DFT results

crystal, space group, system, method, result, expt.
Ti₅Co, "Cmmm, #65", -, SOGGA, V/N 15.1 A^3/atom, -
InGa₄PAs₄, "Cm, #8", -, DFT-HSE06, average bond length from Ga to its 4 closest atoms 2.452 Å, -
Y₂Se₃, "C2/m, #12", under biaxial strain of +1.5% in the (001) plane, PET-OMat-S (machine-learned potential), V/N 29.7 A^3/atom, -
face-centered cubic Au, -, -, r2SCAN+rVV10, average DOS within approximately ±0.2 eV of the Fermi level 0.270 states/eV per atom; Fermi-surface average of v_F 14.23 10⁵ m/s; directionally averaged bare plasma frequency 9.139 eV; directionally averaged resistivity–mean free path product 8.491 10⁻¹⁶ Ω m², plasma energy = 8.7 eV
InGa₂AlSb₂As₂, "Cm, #8", "[001] axis strained by -3%, remaining dimensions unchanged", DFT-HSE06, minimum optical phonon frequency ω_min at the Γ point (imaginary modes negative) 48.54 cm-1, -
Sc₃ZnC, "Pm3̄m, #221", -, AM05, V/N 17.7 A^3/atom, -
CuAgHgSnSe₂Te₂, "C2, #5", -, SOGGA, formation energy from the elements -0.13 eV per atom, -
WZnAl2, I4/mmm, -, DFT-HSE06, formation energy from the elements -0.15 eV per atom, -